According to DD-PBE0 on HSE06 geometries, C on O's site in MgO (space group Fm-3m) (charge +3, spin 1/2, about Cs symmetry, nucleus: Mg with 5 O at 1.96 to 2.15 Å and 1 C at 2.19 Å, 2.19 Å from the atom with the most spin, mean of 2 alike) (remark: this charge is never the stable one; the sign means little, as η is near 1) has a ²⁵Mg nuclear quadrupole coupling constant of 2.29 MHz. According to hybrid DFT (HSE06), Mg on Zn's site next to a vacancy of Zn in wurtzite ZnO (space group P63mc) (charge 0, spin 1, about C1 symmetry, nucleus: Mg with 4 O at 1.89 to 1.98 Å, part of the defect, 3.33 Å from the atom with the most spin) has a ²⁵Mg nuclear quadrupole coupling constant of -6.30 MHz, a η_EFG of 0.18 and a Voronoi spin population of the atom of -0.001 electrons. According to DD-PBE0 on HSE06 geometries, a defect pair of a magnesium dopant on a zinc site and fluorine at an interstitial site in InGaZnO4 (space group P2/m, No. 10) (Ga and Zn ordered in rows, charge 0, spin 1/2, about C1 symmetry, nucleus: Mg with 1 F at 1.88 Å and 5 O at 1.96 to 2.18 Å, part of the defect, 2.18 Å from the atom with the most spin) (remark: a lower, rearranged state exists) has a ²⁵Mg nuclear quadrupole coupling constant of -10.8 MHz and a Voronoi spin population of the atom of 0.002 electrons. At the PBEsol on HSE06 geometries level, a defect pair of a magnesium dopant on an indium site and a missing indium atom in cubic In2O3 (charge -1, spin 1/2, on the In site with 6 O at a mean 2.18 Å and the In site with 6 O at a mean 2.19 Å, about C1 symmetry, nucleus: Mg with 5 O at 2.05 to 2.15 Å, part of the defect, 2.52 Å from the atom with the most spin) shows a ²⁵Mg nuclear quadrupole coupling constant of 7.30 MHz and a Voronoi spin population of the atom of 0.000 electrons.